Computed values

According to r2SCAN, N8Ti7Zr in #225 has a stiffness coefficient c11 of 596 GPa, a stiffness coefficient c12 of 136 GPa and a stiffness coefficient c44 of 165 GPa.
At the r2SCAN level, LiCuMgF6 in P42nm shows a Cu quadrupolar coupling magnitude of 0.869 MHz, a highest NQR transition frequency for Cu of 0.482 MHz, a zz component of the Mg electric-field-gradient tensor in its principal axis system of 0.54 ×10²¹ V/m², a (V_xx − V_yy)/V_zz at the Mg site of 0.45, a Mg quadrupolar coupling magnitude of 2.60 MHz and a highest NQR transition frequency for Mg of 0.753 MHz.
At the r2SCAN+rVV10 level, C6H2N2S2 in #2 shows a band gap pressure coefficient of -112 meV/GPa, a calculated hydrostatic deformation potential of the gap (dE_g/dlnV) of 1.52 eV, a calculated change in the smallest direct energy gap per unit volumetric strain of 1.48 eV and a modulus of hydrostatic compression of 13.5 GPa.
According to r2SCAN, Al3Au4Ca2Ge in #115 has a N(E_F) of 0.36 per eV per atom.
According to r2SCAN+rVV10, C30H22Cl4CuN8O4 in #2 has an energy above hull (E_hull) of 329 meV/atom, an atomisation energy per atom of 5.05 eV atom⁻¹ and a ρ_calc of 1.76 g/cm^3.
According to HSE06, Ba3MgSi2 in Ibam has a calculated E_g of 0.45 eV.
According to r2SCAN, NNi2W3 in #213 has a N(E_F) of 0.39 per eV per atom.
According to r2SCAN+rVV10, rhombohedral antimony triselenide has an effective hole mass parallel to the ab plane of 0.25 mₑ and an effective hole mass along the crystallographic c axis of 0.19 mₑ.
At the r2SCAN level, Ta5P4 in I4/m shows an average net Bader charge per Ta atom of 1.04 e and an average net Bader charge per P atom of -1.31 e.
According to r2SCAN+rVV10 shifted to the HSE06 gap, Ag3Hg2In3Te8 in P-4 has a n_∞ of 3.17, a high-frequency dielectric constant of 10.1, a n at 589 nm of 3.64, a birefringence Δn at long wavelengths of 0.002, a birefringence at 589 nm of 0.048 and a direct absorption edge (α = 1 μm⁻¹) of 0.77 eV.
According to r2SCAN, MoTa3W in #12 (remark: metallic, and in good metals electrons carry most of the heat) has a B/G of 3.00, a longitudinal sound velocity of 4.60 km/s, a shear wave velocity of 2.21 km/s, a mean sound velocity v_m of 2.49 km/s, a T_Debye of 288 K and a minimum phonon thermal conductivity of 0.76 W/mK.
At the r2SCAN+rVV10 level, B2Cl8Sr in #15 shows an electron effective mass m* of 2.90 mₑ.
At the r2SCAN level, ZrMnAl2 in Cmcm shows a mean atoms-in-molecules (AIM) basin volume for Zr of 16.0 Å3, a mean atoms-in-molecules (AIM) basin volume for Mn of 20.8 Å3 and a mean atoms-in-molecules (AIM) basin volume for Al of 15.6 Å3.
According to r2SCAN shifted to the HSE06 gap, Cu3GaIn2Se6 in #5 has a n_∞ of 2.98, a high-frequency dielectric constant of 8.88, a n at 589 nm of 3.19, a birefringence Δn at long wavelengths of 0.040, a birefringence at 589 nm of 0.063 and a direct absorption edge (α = 1 μm⁻¹) of 0.98 eV.
At the r2SCAN level, Ca2Ge2InRh5 in #127 shows a d_NN(Rh–Ge) of 2.44 angstrom, a d_NN(Rh–In) of 2.81 angstrom and a d_NN(Ca–Ge) of 2.83 angstrom.
At the r2SCAN level, Ta2VC3 in C2/m shows a ΔH_f of -0.62 eV atom⁻¹.
At the r2SCAN level, IrPd3Sc4 in #123 shows an atomic volume of 17.5 A^3/atom.
According to r2SCAN, Ga2In in #194 has an average net Bader charge per In atom of 0.21 e and an average net Bader charge per Ga atom of -0.11 e.
According to r2SCAN, RbIn(SO4)2 in C2/m has an electron effective mass m* of 0.75 mₑ.
At the r2SCAN level, shandite (Ni3Pb2S2) shows an absorption cross section per unit volume of a small sphere in water from 400 to 700 nm of 15 μm²/μm³ and an absorption cross section per unit volume of a small sphere in water from 700 to 1350 nm of 5.9 μm²/μm³.
At the HSE06 level, BrH2O6RbSe2Zn in #13 shows a calculated E_g of 5.56 eV.
At the r2SCAN level, Ga3Pd2Y2 in #12 shows an imaginary part of the dielectric constant due to interband transitions at 0.5 eV of 86, an imaginary part of the dielectric constant due to interband transitions at 0.75 eV of 62, an imaginary part of the dielectric constant due to interband transitions at 1 eV of 34, an imaginary part of the dielectric constant due to interband transitions at 1.25 eV of 32, an imaginary part of the dielectric constant due to interband transitions at 1.5 eV of 25 and an imaginary part of the dielectric constant due to interband transitions at 2 eV of 15.
According to HSE06, triclinic La2O9W2 has a calculated minimum direct band gap of 4.51 eV, a calculated E_gap with SO coupling of 4.49 eV and a calculated direct band gap with SOC of 4.49 eV.
At the r2SCAN level, Sr2InGa in P21/m shows a stiffness coefficient c11 of 56.3 GPa, a stiffness coefficient c12 of 18.8 GPa, a stiffness coefficient c13 of 15.3 GPa, a stiffness coefficient c22 of 64.4 GPa, a stiffness coefficient c23 of 24.3 GPa and a stiffness coefficient c33 of 39.8 GPa.
At the r2SCAN level, MgPd2Pt in Fm-3m shows an imaginary part of the dielectric constant due to interband transitions at 0.5 eV of 104, an imaginary part of the dielectric constant due to interband transitions at 0.75 eV of 54, an imaginary part of the dielectric constant due to interband transitions at 1 eV of 37, an imaginary part of the dielectric constant due to interband transitions at 1.25 eV of 22, an imaginary part of the dielectric constant due to interband transitions at 1.5 eV of 19 and an imaginary part of the dielectric constant due to interband transitions at 2 eV of 24.
At the r2SCAN level, Ti5CoSb3 in P63/mcm shows an atomic volume of 17.4 A^3/atom.
According to r2SCAN, La2Na3S6U in #12 has a S 3p electron count per atom (filled states) of 4.8 and a centroid of the occupied S 3p PDOS (E_VBM = 0) of -3.52 eV.
According to r2SCAN, Ca2AgZn3Al4 in P-4m2 has an absorption cross section per unit volume of a small sphere in water from 400 to 700 nm of 17 μm²/μm³ and an absorption cross section per unit volume of a small sphere in water from 700 to 1350 nm of 6.2 μm²/μm³.
According to r2SCAN, Ca2Rh2Zn in #71 has a d_NN(Rh–Zn) of 2.53 angstrom and a d_NN(Ca–Rh) of 2.98 angstrom.
According to r2SCAN, BaAg2Zn4 in I4/mmm has a shear modulus μ of 28.5 GPa, a modulus of elasticity of 74.3 GPa, a Poisson's ratio ν of 0.30, a ρ_calc of 7.54 g/cm^3, a modulus of hydrostatic compression of 62.7 GPa and a universal anisotropy factor A_U of 0.80.
According to r2SCAN, Ag2AlGa6 in #146 has a maximum ρλ over the transport axes of 10.9 ×10⁻¹⁶ Ω m².
At the r2SCAN level, La5Ir4Sn10 in P4/mbm shows a shear modulus μ of 41.3 GPa, a modulus of elasticity of 108 GPa, a Poisson's ratio ν of 0.31, a ρ_calc of 9.26 g/cm^3, a modulus of hydrostatic compression of 93.8 GPa and a universal anisotropy factor A_U of 0.14.